According to r²SCAN, CaAl3 (R-3m) has an interband imaginary permittivity ε″ at 3 eV of 16 and an interband imaginary permittivity ε″ at 5 eV of 3.5.
At the r²SCAN level, Ti5NbFe4 (P4/mmm) shows an interband imaginary permittivity ε″ at 0.5 eV of 39, an interband imaginary permittivity ε″ at 0.75 eV of 36, an interband imaginary permittivity ε″ at 1 eV of 38, an interband imaginary permittivity ε″ at 1.25 eV of 31, an interband imaginary permittivity ε″ at 1.5 eV of 30 and an interband imaginary permittivity ε″ at 2 eV of 34.